Computed values

Crystal, Symmetry, Case, Method, Formation enthalpy [eV atom⁻¹]
Al₂AsIn₂P₂Sb, "Pmm2, orthorhombic", (1+1) SL, PET-OMat-S (machine-learned potential), -0.29